DFT results

amorphous Si3N4 with surface densities of 4.3 NH2 and 4.3 NH per nm², HfCl4 adsorbed on a full inhibitor layer of butanal (bound by butanal → C4H8O*; 0.9 per nm²), simulation cell cross-section 1.16 nm² | r2SCAN+rVV10 (remark: not checked against measurements; one patch of a glass that a learned potential made; the slab has a lower form) | molecular adsorption energy (negative if bound) -1.92 eV
silicon adatom on a (001)-oriented, Si/Zr-terminated surface of CrB-structure ZrSi, without surface reconstruction | RPBE + transition-state theory with r2SCAN vibrations (remark: the same calculation in r2SCAN missed its lab check on pure metals' adatoms; this ideal face wouldn't be stable in equilibrium) | log10 of the defect's own diffusion coefficient in cm²/s at 300 °C (across [100]) -18.1
tetragonal (P4mm) PbZr0.5Ti0.5O3(001) sandwiched between SrO-terminated SrMoO3(001) electrodes under short-circuit conditions, 17 cation planes thick, ending in (Zr,Ti)O2, ordered alloy, cubic perovskite SrMoO3 strained to fit the film, abrupt single-domain model, at the interface that the polarization points toward | r2SCAN+rVV10 (remark: not checked against measurements) | distance from the film's outermost cations to the electrode's first plane 2.05 Å | buckling of the electrode's first plane 0.31 Å | Bader charge of the nearer half of the electrode -0.25 e/nm² | mean Bader charge of the film's outermost O -1.33 e | greatest height of the film's O beyond its outermost cations -0.17 Å
substitutional In at the Ru site 2.2 Å below the Ru/Si-terminated (110) surface of CsCl-type RuSi | RPBE on rescaled rev-vdW-DF2 geometries (remark: the same calculation in rev-vdW-DF2 missed its lab check on pure metals) | substitution energy (In taken from gaseous InH3 minus 3/2 H2, Ru returned to solid Ru) 1.81 eV | segregation energy (from the like site 4.2 Å deep, negative if this site is favored) -0.90 eV
O_i at the 52.2° Σ75 (3 -4 0)/(2 -11 10) asymmetric GB in NiAl (CsCl type), site ranked 17 of 141 by stability with a machine-learned interatomic potential (1 = most stable), 0.81 solute atoms/nm² | r2SCAN + Landauer transport (remark: this method missed its lab check on pure metals' clean boundaries; may depend on the cell's size; may not be converged) | specific resistance added to the clean boundary's 0.043 fΩ m² | specific resistance 0.765 fΩ m² | mean electron reflection probability (incident from the (3 -4 0) grain) 43.8 % | mean electron reflection probability (incident from the (2 -11 10) grain) 44.3 % | Landauer conductance per area 0.5761 ×10¹⁵ S/m²
Ru(0001) with 4.0 O per nm² on its terrace, etch step *RuO2 + *O → RuO3(g) (the Ru is an adatom, and takes O from the terrace), 1.01 nm² cell | r2SCAN+rVV10 | Bader charge of the reacting O atom at the transition state -0.90 e
Ca2MgPt2 (Immm), (100) single crystal, transport along [010], fully diffuse surface scattering (p = 0) | r2SCAN + a Boltzmann size-effect model (remark: not checked against measurements; its bulk resistivity comes from a calculation that missed its lab check) | thin-film resistivity at 295 K (5 nm thick) 16.9 μΩ cm | thin-film resistivity at 295 K (10 nm thick) 13.1 μΩ cm | thin-film resistivity at 295 K (20 nm thick) 10.9 μΩ cm
gas-phase dissociation MoOCl(OMe) → MoO(OMe) + Cl | r2SCAN-D4//ωB97X-D3(BJ) (remark: not checked against measurements) | bond dissociation energy at 0 K 4.36 eV